With HSE, we obtain for MoHfC (Fmmm) a lowest optical phonon at the zone centre (negative if imaginary) of -106.2 cm⁻¹.
Calculations on Ga3AlNAs3 (Pmm2) with MACE-MPA-0 (machine-learned potential) yield a lowest optical phonon at the zone centre (negative if imaginary) of 63.70 cm⁻¹.
With GGA-PBEsol, we obtain for BaCu2Se2 (P-3m1) (on the lattice of SrCu2Se2) a lowest optical phonon at the zone centre (negative if imaginary) of 44.67 cm⁻¹.
With rVV10, we obtain for ZrSn₂Se₆ (R3̄) (biaxial ε_∥ = -2.4%, (0001) plane) a lowest optical phonon at the zone centre (negative if imaginary) of -41.14 cm⁻¹.
Calculations on CaZr2Pt2 (I4/mmm) with HSEsol yield a lowest optical phonon at the zone centre (negative if imaginary) of 108.0 cm⁻¹.
With B1WC, we obtain for Al₂RuTi (F4̄3m) a lowest optical phonon at the zone centre (negative if imaginary) of 198.5 cm⁻¹.
With SevenNet-l3i5 (machine-learned potential), we obtain for ordered RuGe₀.₂Si₀.₈ (P4/mmm) a lowest optical phonon at the zone centre (negative if imaginary) of 44.37 cm⁻¹.
Calculations on HfSi3C4 (P-4m2) with PET-MAD-S 1.6 (machine-learned potential) yield a lowest optical phonon at the zone centre (negative if imaginary) of 129.8 cm⁻¹.
With r²SCAN, we obtain for Bi₄Cu₂Mg₂Ba₃ (P3̄m1) a lowest optical phonon at the zone centre (negative if imaginary) of 33.01 cm⁻¹.
Calculations on MoV₅ (P3̄m1) (biaxial ε_∥ = -1.2%, (0001) plane) with HSE yield a lowest optical phonon at the zone centre (negative if imaginary) of 158.6 cm⁻¹.
Calculations on ordered Nb₀.₂₅Ta₀.₇₅ (Immm) (pressurized to 8 GPa) with PET-OMAD-S (machine-learned potential) yield a lowest optical phonon at the zone centre (negative if imaginary) of 88.64 cm⁻¹.
Calculations on NiB (P6₃/mmc) with r²SCAN yield a lowest optical phonon at the zone centre (negative if imaginary) of 199.6 cm⁻¹.
With GGA-PBEsol, we obtain for Ga2SiSe (I-42d) (-1% biaxial strain in the (100) plane) a lowest optical phonon at the zone centre (negative if imaginary) of 65.15 cm⁻¹.
Calculations on ordered In₀.₅Ga₀.₅N (P3m1) (pressurized to 1.5 GPa) with GGA-PBEsol yield a lowest optical phonon at the zone centre (negative if imaginary) of 103.5 cm⁻¹, a mean lattice thermal conductivity at 300 K of 83.42 W/(m K), a lattice thermal conductivity across the c axis at 300 K of 90.35 W/(m K), a lattice thermal conductivity along the c axis at 300 K of 69.56 W/(m K) and a mean lattice thermal conductivity at 300 K with a single isotope of each element of 87.56 W/(m K).
Calculations on Sc2CrMn2Fe (C2/m) with r²SCAN (remark: doubtful) yield a lowest optical phonon at the zone centre (negative if imaginary) of 126.4 cm⁻¹.
Calculations on Ni3Sn (P63/mmc) (-0.8% biaxial strain in the (0001) plane) with HSE yield a lowest optical phonon at the zone centre (negative if imaginary) of 104.7 cm⁻¹.
With GGA-PBEsol, we obtain for ordered Cd₀.₂₅Zn₀.₇₅O (P3m1) a lowest optical phonon at the zone centre (negative if imaginary) of 41.63 cm⁻¹, a mean lattice thermal conductivity at 300 K of 11.51 W/(m K), a lattice thermal conductivity across the c axis at 300 K of 14.10 W/(m K), a lattice thermal conductivity along the c axis at 300 K of 6.336 W/(m K) and a mean lattice thermal conductivity at 300 K with a single isotope of each element of 12.21 W/(m K).
With GGA-PBEsol, we obtain for Zr₄AsO₂S (P6̄m2) a lowest optical phonon at the zone centre (negative if imaginary) of 104.5 cm⁻¹.
Calculations on IrTi (Cmcm) with PET-OMat-S (machine-learned potential) yield a lowest optical phonon at the zone centre (negative if imaginary) of 88.06 cm⁻¹.
With GGA-PBEsol, we obtain for AlAgSiSe₄ (I4̄) (-1% strain applied along the [001] axis) a lowest optical phonon at the zone centre (negative if imaginary) of 51.04 cm⁻¹, a mean electronic relative permittivity of 7.588, a long-wavelength refractive index (mean over directions) of 2.755 and a birefringence (extraordinary less ordinary index) of -0.050.
Calculations on SnHgSr (P6₃mc) (+1% strain applied along the [0001] axis) with r²SCAN yield a lowest optical phonon at the zone centre (negative if imaginary) of 44.17 cm⁻¹.
Calculations on Al4Se3S3 (Cm) (-0.5% uniaxial strain along [001]) with PET-OMAD-S+D3(BJ) (machine-learned potential) yield a lowest optical phonon at the zone centre (negative if imaginary) of 53.63 cm⁻¹.
With GGA-PBEsol, we obtain for Ru₆Nb₂B (Fm3̄m) a lowest optical phonon at the zone centre (negative if imaginary) of 122.5 cm⁻¹, an electron-phonon coupling constant λ of 0.510 and an electrons' mean free path at 300 K of 6.327 nm.
With r²SCAN, we obtain for InN (P6̄m2) a lowest optical phonon at the zone centre (negative if imaginary) of 196.2 cm⁻¹.
Calculations on GaZnRhIr (F4̄3m) (biaxial ε_∥ = +3%, (110) plane) with MACE-MPA-0 (machine-learned potential) yield a lowest optical phonon at the zone centre (negative if imaginary) of 128.2 cm⁻¹.
With HSE, we obtain for Ti₂ZrB₆ (R3̄m) (at the lattice parameters of Ti₂GaB₆) a lowest optical phonon at the zone centre (negative if imaginary) of 307.6 cm⁻¹.
Calculations on ScRhCu2 (I4/mmm) with PET-OMat-S (machine-learned potential) yield a lowest optical phonon at the zone centre (negative if imaginary) of 135.8 cm⁻¹.
With PET-OMat-S (machine-learned potential), we obtain for Ir2Si (P-62m) a lowest optical phonon at the zone centre (negative if imaginary) of 22.33 cm⁻¹.
Calculations on NiSi (Immm) with r²SCAN yield a lowest optical phonon at the zone centre (negative if imaginary) of -54.00 cm⁻¹.
With HSE, we obtain for CoIrV (P6₃/mmc) (biaxial ε_∥ = +0.75%, (0001) plane) a lowest optical phonon at the zone centre (negative if imaginary) of 122.2 cm⁻¹.
Calculations on Ag₅Ge (C2/m) with HSE yield a lowest optical phonon at the zone centre (negative if imaginary) of 61.29 cm⁻¹.
With vdW-DF2, we obtain for SnMgK₂Te₄ (I4̄2m) a lowest optical phonon at the zone centre (negative if imaginary) of 51.08 cm⁻¹.